DFT results

AlSc₄InYN₇ in Imm2, no. 44 / SCAN (remark: doubtful: it includes the strain energy of another functional's geometry) / formation energy referenced to the Imm2 phases of Y₂Sc₄AlN₇ and In₂Sc₄AlN₇ 8.749 meV/atom